{"formula": "Pb4ZnS2Te3", "sg": "R3m", "xc": "PET-MAD-S 1.6 (machine-learned potential)", "remark": "without LO-TO splitting", "highest-frequency Γ mode without LO–TO splitting [cm⁻¹]": 240}